Calculated properties

formula, space group, case, method, remark, surface energy [J m-2]
ordered Ga0.6Al0.4P0.2As0.8(010) surface, Cm, 4.0 Å thick film, WC, doubtful: it includes the strain energy of another functional's geometry, 0.66
Ba2SrS3(100) surface, Immm, 11.0 Å thick film, DFT (PBEsol), -, 0.78